Computed values

Compound; System; Theory; Remark; Result
BH2OC(CF3)(CHC(CF3)(O))* → BHOC(CF3)(CHC(CF3)(O))* + H* on Ru(0001); -; harmonic transition-state theory on optB88-vdW//rev-vdW-DF2; "the same calculation in rev-vdW-DF2 missed its lab check on barriers; DFT didn't follow the whole path"; "log10 of the forward rate constant in s⁻¹ at 200 °C 11.7; log10 of the forward rate constant in s⁻¹ at 300 °C 11.8; log10 of the forward rate constant in s⁻¹ at 400 °C 11.9; log10 of the site-normalized backward rate constant in s⁻¹ at unit coverages, 300 °C 9.0; log₁₀ of the surface reaction probability per collision from the gas phase at 300 °C 0.0"
dissociation of adsorbed cyclo[CH2CHCHCHCHCH] into adsorbed C6H6 and H on the Mo(321) surface; -; harmonic transition-state theory on r2SCAN+rVV10//rev-vdW-DF2; the same calculation in rev-vdW-DF2 missed its lab check on barriers; "log10 of the forward rate constant in s⁻¹ at 200 °C 11.9; log10 of the forward rate constant in s⁻¹ at 300 °C 12.2; log10 of the forward rate constant in s⁻¹ at 400 °C 12.4; log10 of the site-normalized backward rate constant in s⁻¹ at unit coverages, 300 °C 3.7"
reaction Rh(CH2CHCH2)3* + O* → Rh(CH2CHCH2)2* + CH2CHCH2O* on Rh(111) precovered with 5.7 CO per nm²; cell cross-section 1.57 nm^2; harmonic transition-state theory on RPBE//rev-vdW-DF2; "the barrier may be too low, as DFT didn't follow the whole path; DFT didn't follow the whole path"; "lg(k_f/s⁻¹) at 200 °C, site-normalised, unit coverages -3.0; lg(k_f/s⁻¹) at 300 °C, site-normalised, unit coverages -0.2; lg(k_f/s⁻¹) at 400 °C, site-normalised, unit coverages 1.8; log10 of the site-normalized backward rate constant in s⁻¹ at unit coverages, 300 °C -2.5"